Computed values

compound, case, functional, remark, segregation energy from a substitutional site in bulk Al3Sc (negative if bound) [eV]
Cu_Sc substitutional defect at the Σ3 (112)[11̄0] symmetric tilt GB in Al₃Sc (L1_2), "substitutional at the most compressed Sc site, one solute per 1.64 nm²", r2SCAN meta-GGA, not checked against measurements, -1.00
Sc substituting for Al at the coincidence interface of Al3Sc(111) with Ti-terminated TiN(111), "substituting for Al 3.6 Å from the interface plane, one antisite atom per 0.87 nm², matched at 1:4 surface cells, rotated by 0°, TiN strained by -3.4% and -3.4%", r2SCAN meta-GGA, "not checked against measurements; an idealized interface, with no sites tried inside the TiN", -0.11